Task: estimate the r2SCAN+rVV10 with HSE06 band edges result for N substituting for Se in Ba2InSbSe5 (space group Cmc21, no. 36) (site 4a at 0 0.28 0.03, in the growth that favours it most) (remark: further charges may be stable; By its imaginary polar vibration the perfect crystal would distort at 0 K, and these numbers are for the undistorted form).
Answer: energy of formation for net charge +1 with the electron chemical potential at the VBM 3.05 eV and energy of formation for net charge -1 with the electron chemical potential at the VBM 3.54 eV

Q: What does r2SCAN with HSE06 band edges give for Se substituting for P in SrP3 (space group C2/m, no. 12) (site 8j at 0.15 0.25 0.99, in the growth that favours it most)?
A: The energy of formation for net charge +1 with the electron chemical potential at the VBM is 1.49 eV and the energy of formation for net charge -1 with the electron chemical potential at the VBM is 2.92 eV.

Q: What does r2SCAN+rVV10 with HSE06 band edges give for Te on the Se site in ordered CuAlTe1.5Se0.5 (space group C2, no. 5) (in the growth that favours it most)?
A: The energy of formation for net charge 0 with the electron chemical potential at the VBM is 0.00 eV.

Q: What does r2SCAN with HSE06 band edges give for an interstitial H atom in Y6WO12 (space group R-3, no. 148) (in the growth that favours it most)?
A: The energy of formation for net charge +1 with the electron chemical potential at the VBM is -1.84 eV, the energy of formation for net charge 0 with the electron chemical potential at the VBM is 1.89 eV and the energy of formation for net charge -1 with the electron chemical potential at the VBM is 5.24 eV.

Q: What does r2SCAN with HSE06 band edges give for Sc on the Al site in ScAlCO (space group P63mc, no. 186) (in the growth that favours it most)?
A: The energy of formation for net charge 0 with the electron chemical potential at the VBM is 1.08 eV.

Task: estimate the r2SCAN with HSE06 band edges result for Sn on Bi's site in Sr2BiV3O11 (space group P-1) (in the growth that favours it most) (remark: further charges may be stable).
Answer: energy of formation for net charge +1 with the electron chemical potential at the VBM -2.06 eV

Q: What does r2SCAN+rVV10 with HSE06 band edges give for F on I's site in HfI4 (space group C2/c) (site 8f at 0.05 0.37 0.12, in the growth that favours it most)?
A: The energy of formation for net charge 0 with the electron chemical potential at the VBM is 0.53 eV.

Task: estimate the r2SCAN+rVV10 with HSE06 band edges result for S on the Sb site in Ca2Sb2S5 (space group P21/c, no. 14) (site 4e at 0.38 0.66 0.95, in the growth that favours it most).
Answer: energy of formation for net charge +1 with the electron chemical potential at the VBM 0.62 eV, energy of formation for net charge 0 with the electron chemical potential at the VBM 1.26 eV and energy of formation for net charge -1 with the electron chemical potential at the VBM 2.20 eV

Task: estimate the r2SCAN with HSE06 band edges result for Te vacancy in Bi2O2Te (space group I4/mmm) (in the growth that favours it most) (remark: further charges may be stable).
Answer: energy of formation for net charge +2 with the electron chemical potential at the VBM -0.07 eV, energy of formation for net charge +1 with the electron chemical potential at the VBM 0.23 eV and energy of formation for net charge 0 with the electron chemical potential at the VBM 0.52 eV

Q: What does r2SCAN+rVV10 with HSE06 band edges give for F substituting for Te in Cd2ZnTe2Se (space group Cmc21, no. 36) (in the growth that favours it most)?
A: The energy of formation for net charge +1 with the electron chemical potential at the VBM is 0.37 eV, the energy of formation for net charge 0 with the electron chemical potential at the VBM is 1.91 eV, the energy of formation for net charge -1 with the electron chemical potential at the VBM is 2.71 eV and the energy of formation for net charge -2 with the electron chemical potential at the VBM is 5.40 eV.

Q: What does r2SCAN+rVV10 with HSE06 band edges give for Mg substituting for Cu in stannite-type Cu2HgSiTe4 (in the growth that favours it most)?
A: The energy of formation for net charge +1 with the electron chemical potential at the VBM is 0.22 eV and the energy of formation for net charge 0 with the electron chemical potential at the VBM is 1.06 eV.

Task: estimate the r2SCAN with HSE06 band edges result for an Ir vacancy in changchengite (BiIrS) (in the growth that favours it most).
Answer: energy of formation for net charge -3 with the electron chemical potential at the VBM 4.22 eV

Q: What does r2SCAN with HSE06 band edges give for C substituting for O in rutile HfO2 (in the growth that favours it most) (remark: further charges may be stable)?
A: The energy of formation for net charge +4 with the electron chemical potential at the VBM is -5.53 eV, the energy of formation for net charge +3 with the electron chemical potential at the VBM is -2.56 eV, the energy of formation for net charge +2 with the electron chemical potential at the VBM is 0.58 eV, the energy of formation for net charge +1 with the electron chemical potential at the VBM is 2.59 eV, the energy of formation for net charge 0 with the electron chemical potential at the VBM is 4.77 eV and the energy of formation for net charge -1 with the electron chemical potential at the VBM is 7.39 eV.

Q: What does r2SCAN with HSE06 band edges give for In on Hg's site in Cu2HgIn2S5 (space group Cm) (in the growth that favours it most)?
A: The energy of formation for net charge +1 with the electron chemical potential at the VBM is -0.27 eV and the energy of formation for net charge 0 with the electron chemical potential at the VBM is 0.47 eV.

Q: What does r2SCAN+rVV10 with HSE06 band edges give for a Se vacancy in YSbSe3 (space group P21/m, no. 11) (site 2e at 0.42 0.25 0.34, in the growth that favours it most) (remark: further charges may be stable)?
A: The energy of formation for net charge +2 with the electron chemical potential at the VBM is 0.88 eV, the energy of formation for net charge +1 with the electron chemical potential at the VBM is 1.40 eV, the energy of formation for net charge 0 with the electron chemical potential at the VBM is 1.93 eV, the energy of formation for net charge -1 with the electron chemical potential at the VBM is 2.96 eV and the energy of formation for net charge -2 with the electron chemical potential at the VBM is 4.59 eV.

Q: What does r2SCAN with HSE06 band edges give for O vacancy in Ba3SrO4 (space group Cmmm) (site 4i at 0 0.26 0, in the growth that favours it most) (remark: further charges may be stable)?
A: The energy of formation for net charge +2 with the electron chemical potential at the VBM is -4.88 eV and the energy of formation for net charge +1 with the electron chemical potential at the VBM is -2.48 eV.